DFT results

B7P4Sb3 [R3m] was studied in r2SCAN, where its ρ_calc equals 4.658 g/cc, its mean nearest-neighbour (NN) spacing equals 2.026 Å, its lattice parameter a equals 3.436 Å, its unit-cell parameter c equals 59.07 Å and its average B-site bond length (4 nearest neighbors) equals 2.109 Å. Within HSE06, Ta2CoMo6 [C2/m] is found to have a heat of formation of 0.00 eV per atom.